With BEEF-vdW, we obtain for ordered Hf0.5Zr0.5Rh3 (#123) a volume of 15.6 Å³ per atom.